First-principles data

O vacancy near the interface of amorphous SiO2 on one-layer MoS2, 2-coordinated site (all Si) in amorphous SiO2, 3.2 Å away from interface 2 by HSE06+D3(BJ) (remark: one site in one model; shallow levels aren't counted) -> stable charge across the gap of monolayer MoS2 0.00 e
O dangling bond (backed by three Hf) with F in place of the O near the interface of amorphous HfO2 on monolayer MoS2, a-HfO2 side of interface 1, d = 2.0 Å by HISS (remark: one site in one model; shallow levels aren't counted) -> stable charge across the gap of monolayer MoS2 0.00 e